Calculated properties

GaAl7N8 (Cm), Mn on Al's site, an ordered alloy, on the 4b site with 4 N neighbours at a mean 1.89 Å / DD-RSH-CAM / d_min(Mn–N), q = -1 2.07 Å / off-center distance of the Mn dopant, charge state -1 0.01 Å
Al7BN8 (Cm), Mn on Al's site, an ordered alloy, on the 4b site with 4 N neighbours at a mean 1.90 Å / HSE06 / d_min(Mn–N), q = +2 1.70 Å / off-center distance of the Mn dopant, charge state +2 0.15 Å / d_min(Mn–N), q = +1 1.76 Å / off-center distance of the Mn dopant, charge state +1 0.13 Å / d_min(Mn–N), q = 0 1.94 Å / off-center distance of the Mn dopant, charge state 0 0.10 Å